| Formula | Space group | Case | Theory | Remark | Result |
|---|---|---|---|---|---|
| rhombohedral Bi3Se4 (bismuth selenide) | R-3m, no. 166 | Ca_Bi (site 2 of 2), substitution level 1/12 | r2SCAN+D3(BJ) | - | lattice constant a 4.279 Å; lattice constant c 38.72 Å; mean distance from the doped site to its 6 nearest neighbours 3.003 Å; change in volume per atom 0.287 % |
| BaYCo4P4 | P4/mmm | - | HSE06 hybrid DFT | doubtful: the cells may be in different spin or electronic states, so their differences needn't come from the stated change | density of states within about 0.4 eV of the Fermi level 0.395 states/eV per atom |
| tetragonal SrPtGa3 intermetallic | I4mm, no. 107 | Zn_Pt, substitution level 1/5 | DFT (PBEsol) | - | substitution energy 1.31 eV |
| orthorhombic SrAu2SnS4 (strontium gold tin sulfide) | I222, no. 23 | - | DFT (PBEsol) | - | hole mass (harmonic mean over directions) 0.544 m_e; shear modulus (Hill average) 6.16 GPa; Young's modulus (Hill average) 17.28 GPa; Poisson's ratio (Hill average) 0.403; longitudinal speed of sound in a polycrystal 2.477 km/s; transverse speed of sound in a polycrystal 0.999 km/s |
| orthorhombic V11Ir intermetallic | Immm, no. 71 | - | r2SCAN+SOC | - | density of states within about 0.4 eV of the Fermi level 1.203 states/eV per atom |
| orthorhombic RhCo3Ni2Al6 intermetallic | Fmmm, no. 69 | Pd_Ni, substitution level 1/4 | HSE06 hybrid DFT | - | density of states within about 0.4 eV of the Fermi level 0.216 states/eV per atom; largest spin moment on one atom 1.496 μB |
| TaNb2MoS8 | Cm | - | vdW-DF2 | - | density of states within about 0.4 eV of the Fermi level 0.600 states/eV per atom |
| D022 vanadium trialuminide | - | Be_Al (site 2 of 2), substitution level 1/27 | HSE12s | - | density of states within about 0.4 eV of the Fermi level 0.250 states/eV per atom |
| cubic TaNbVW intermetallic | F-43m, no. 216 | (1 1 0) face, t_film = 4.5 Å | r2SCAN meta-GGA | - | density of states within about 0.2 eV of the Fermi level 1.590 states/eV per atom |
| Ir2ZnAl intermetallic | - | (110)-oriented slab, thickness t ≈ 13 Å | vdW-DF-C09 | doubtful | density of states within about 0.2 eV of the Fermi level 0.542 states/eV per atom |
| L12 Cu3Pd | Pm-3m, no. 221 | In_Pd, substitution level 1/8 | PET-OMat-S (machine-learned potential) | - | substitution energy 0.46 eV |
| cubic WFe4Al intermetallic | F-43m, no. 216 | neutral Al_Fe, supercell of 24 atoms | PBEsol+DMFT | - | largest lasting moment of a d shell in the paramagnet 0.895 μB; largest instantaneous moment of a d shell 1.979 μB |
| rhombohedral Zr2B (zirconium boride) | R3m, no. 160 | - | r2SCAN-L | - | density of states within about 0.4 eV of the Fermi level 0.802 states/eV per atom |
| tetragonal Zr2InAl intermetallic | I-4m2, no. 119 | (1 0 0) face, t_film = 4.1 Å | DFT-LDA | - | density of states within about 0.2 eV of the Fermi level 0.784 states/eV per atom |
| tetragonal RuAuZn2 intermetallic | P4/mmm, no. 123 | neutral Ru_Au, 32-atom supercell, referenced to the pure elements | PET-MAD-S 1.6 (machine-learned potential) | - | formation energy 1.67 eV |
| (11-20) rhombohedral CuScOS surface | R-3m, no. 166 | t_film = 5.4 Å | r2SCAN+rVV10 | - | electron affinity 3.34 eV |
| monoclinic Ag2MnCr2S6 (silver manganese chromium sulfide) | C2/m, no. 12 | (0 1 0) face, t_film = 10.2 Å | HSE06 hybrid DFT | - | calculated band gap 1.03 eV |
| AgSnCrSe3 | Cmcm | (010) surface, 14.4 Å film | DFT (PBEsol) | - | surface energy 0.28 J/m² |
| hexagonal Ir2Mg4GeSi | P-6m2, no. 187 | Ga_Ge, substitution level 1/4 | r2SCAN meta-GGA | - | density of states within about 0.4 eV of the Fermi level 0.302 states/eV per atom |
| rhombohedral yttrium scandate (YScO3) | R3, no. 146 | neutral V_Sc (site 2 of 2), 30-atom supercell, referenced to the pure elements | SevenNet-l3i5 (machine-learned potential) | - | formation energy 11.59 eV |
| orthorhombic CdHgS2 (cadmium mercury sulfide) | Pmc21, no. 26 | Sb_S (site 2 of 2), substitution level 1/16 | HSE06 hybrid DFT | - | calculated widest gap near the Fermi level 0.755 eV; calculated gap between filled and empty levels 0.000 eV |
| monoclinic HfSn3O8 (hafnium tin oxide) | P2, no. 3 | - | HSE06 hybrid DFT | - | calculated widest gap near the Fermi level 4.164 eV; calculated gap between filled and empty levels 4.164 eV |
| orthorhombic Ge3C2 | Imm2, no. 44 | - | r2SCAN meta-GGA | - | density of states within about 0.4 eV of the Fermi level 0.053 states/eV per atom |
| thortveitite-type indium disilicate | - | - | HSE06 hybrid DFT | doubtful: it includes the strain energy of another functional's geometry | formation energy -2.40 eV per atom |